DFT results

amorphous indium gallium zinc oxide with an atomic ratio of In:Ga:Zn = 4:2:3, In atom (bonded to 5 O; to 6 O without the defect; 3.54 Å from the defect) at an O vacancy with one H 2.8 Å away (charge -1; as H on metal; the missing O was bonded to 3 In; the metals nearest to the vacant site are In at 1.9 Å, In at 2.0 Å, In at 2.5 Å, In at 3.1 Å and In at 3.2 Å)
functional: DFT-r2SCAN
remark: such values missed their lab check, which had only other elements; a learned potential made the glass; metals trap two of the electrons, and in HSE06 such forms are almost never as stable as charge +1
quadrupole coupling C_Q of ¹¹⁵In: 277 MHz
field-gradient asymmetry η: 0.68

NiSi in Pnma, interstitial I, most stable site, I taken from I2 gas
functional: RPBE on rescaled r2SCAN geometries
remark: not checked against measurements; the lowest interstitial has a host atom off its site, which may take a high barrier to reach; the small cell strains the interstitial, raising its energy
solution energy (without zero-point energy): 6.53 eV
solution energy (with zero-point energy from r2SCAN): 6.55 eV